Calculated properties

SnPbSSe (Cm) by DFT-PBEsol -> bulk modulus 50 GPa
Mg2B (R-3m) by r2SCAN+D3(BJ) -> volume 15.5 Å3/atom